Computed values

r²SCAN + SOC run on CdCu2SiSe2S2 in C2 finished: valence-band spin splitting = 1 meV, k-linear spin-splitting coefficient of the valence band = 0.11 eV Å, conduction band spin-splitting energy = 0.00 meV, spin-splitting parameter α of the conduction band = 0.06 eV Å
r²SCAN run on Cr2FeZnN in P4/mmm finished: average Bader volume per Cr atom = 11.2 Å^3, average Bader volume per Fe atom = 11.9 Å^3, average Bader volume per Zn atom = 15.6 Å^3, average Bader volume per N atom = 9.2 Å^3